First-principles data

GGA-PBE gives a (112̄0)-oriented surface of rhombohedral Ge1 S1 Sn1 Te1 in No. 160 (6.2 Å thick) (remark: doubtful: it includes the strain energy of another functional's geometry) a specific surface energy of 0.29 J m-2.

DFT-LDA gives rhombohedral As1 Ga1 In1 Sb1 in No. 160 a lattice constant a of 4.268 Å, a c-axis length of 21.16 Å, a density ρ of 5.688 g/cm^3, a mean nearest-neighbor separation of 2.585 Å and a shortest interatomic contact of 2.557 Å.

DFT-LDA gives a two-dimensional structure of monoclinic ordered Mo₀.₅W₀.₅S₂ in No. 8 (3L) a hole conductivity effective mass (directional harmonic mean) of 0.740 mₑ.

TPSS gives the Sb_As× defect in monoclinic As1 In4 P2 Sb1 in No. 6 (32-atom supercell) a calculated E_LUMO − E_HOMO of 0.019 eV.

r2SCAN meta-GGA predicts that the (11-20) surface of MnZn4Se5 in R3m (4.1 Å film) has a valence band maximum below the vacuum level of 5.67 eV.

WC gives a (112̄0)-oriented surface of rhombohedral ordered Sn₀.₂₅Si₀.₇₅ in No. 160 (6.0-Å-thick slab passivated with hydrogen) an electron affinity (EA) of 3.35 eV.

GGA-PBE predicts that a (010)-oriented surface of monoclinic Nb1 Si4 W1 in No. 11 (6.9 Å thick) has a specific surface energy of 2.17 J m-2.

GGA-PBE gives a (0001)-oriented surface of trigonal SnO₂ (tin(IV) oxide) in No. 154 (6.3 Å thick) (remark: doubtful: it includes the strain energy of another functional's geometry) a specific surface energy of 1.00 J m-2.

GGA-PBE gives the Ga_Si defect (site 1 of 7) in trigonal ordered Sn₀.₁₂₅Si₀.₈₇₅ in No. 156 (1 in every 28 substituted) a DOS within ~0.4 eV of EF of 0.089 states/eV per atom.

WC gives a (001)-oriented surface of rocksalt hafnium(III) nitride in No. 225 (4.5 Å thick) a DOS within ~0.2 eV of EF of 0.485 states/eV per atom.

HSE06@PBE predicts that monoclinic Cs1 H4 Na2 O4 Rb1 in No. 8 has a calculated electronic band gap of 4.10 eV.

DFT-LDA gives tetragonal ZrS (zirconium monosulfide) in No. 129 a DOS within ~0.4 eV of EF of 0.579 states/eV per atom.

GGA-PBE predicts that a (112̄0)-oriented surface of rhombohedral Al2 Ga2 In1 Sb5 in No. 160 (6.7 Å thick) has a mean nearest-neighbor separation of 2.703 Å, a distance between the top and bottom atomic planes of the slab of 5.298 Å and a shortest interatomic contact of 2.670 Å.

PET-OMat-S (machine-learned potential) predicts that HfZr2Sn3N8 in C2/m has a bulk elastic modulus of 171 GPa.

PBE0@PBE predicts that the N_O defect (site 4 of 4) in orthorhombic ZnSiO₃ (zinc metasilicate) in No. 44 (1 in every 18 substituted) (remark: doubtful) has a calculated max. energy gap near EF of 3.184 eV.

DFT-LDA gives the (11-20) surface of α-MnTe in P63/mmc (6.3 Å film) (remark: not the ground state) a work function of 4.80 eV. In experiments on MnTe (P63/mmc), the work function is 5.14 eV (film, UPS).

GGA-PBE predicts that the v_O× defect in rhombohedral ordered Mg₀.₅Zn₀.₅O in No. 166 (28-atom supercell) has a mean outward relaxation of the nearest neighbours around the defect of -0.072 Å and a maximum atomic displacement in the host lattice of 0.256 Å.

GGA-PBEsol gives a (112̄0)-oriented surface of rhombohedral Cd1 Se3 Te2 Zn4 in No. 160 (6.2 Å thick) a mean nearest-neighbor separation of 2.479 Å, a distance between the top and bottom atomic planes of the slab of 5.124 Å and a shortest interatomic contact of 2.383 Å.

rVV10 gives the v_Mo× defect (next to 4 Se and 2 Te) in monoclinic Mo1 Se3 Te1 W1 in No. 8 (24-atom supercell) a mean outward relaxation of the nearest neighbours around the defect of -0.052 Å and a maximum atomic displacement in the host lattice of 0.182 Å.

HSE06 hybrid DFT predicts that a (100)-oriented surface of orthorhombic ordered SnS₀.₅Se₀.₅ in No. 31 (6.2 Å thick) has a valence band maximum below the vacuum level of 5.44 eV.

GGA-PBE gives rhombohedral Ge1 O6 Sc2 Zn1 in No. 146 a lattice constant a of 5.245 Å and a c-axis length of 14.55 Å.

AM05 gives monoclinic Co1 Ni1 Si2 in No. 4 (remark: doubtful: it includes the strain energy of another functional's geometry) a formation energy from the elements of -0.68 eV per atom.

GGA-PBEsol gives a (001)-oriented surface of orthorhombic lanthanum scandium oxide in No. 62 (8.5 Å thick) a mean nearest-neighbor separation of 2.111 Å, a distance between the top and bottom atomic planes of the slab of 7.299 Å and a shortest interatomic contact of 1.977 Å.

HSE06 hybrid DFT predicts that the As_S defect in a sheet of ZrS₂ (zirconium disulphide) (doped with 12.5% arsenic, biaxially strained in-plane by +1%) (remark: doubtful: a missing or small moment may come from starting with too little spin, or none) has a net μ_spin per cell of 0.000 μB and a largest local spin magnetic moment μ_spin of 0.000 μB.